Al2SnS4 [I422] by r²SCAN -> magnetic moment per atom 0.0 μB per atom
TlAs [F-43m] by r²SCAN -> magnetic moment per atom 0.0 μB per atom